Task: estimate the r2SCAN on HSE06 geometries result for the Mg_Ti–H_i complex in anatase O2Ti (I41/amd, No. 141) (charge 0, spin 1/2, about Cs symmetry, nucleus: Ti with 6 O at 1.84 to 2.06 Å, 2.06 Å from the atom with the most spin, the lower in isotropic coupling's size of 2 such) (remark: this charge is never the stable one; in a test radical the isotropic part was over 25% off the all-electron value).
Answer: isotropic ⁴⁷Ti hyperfine coupling a 5.01 MHz and axial ⁴⁷Ti hyperfine coupling b (A∥ = a + 2b) -0.23 MHz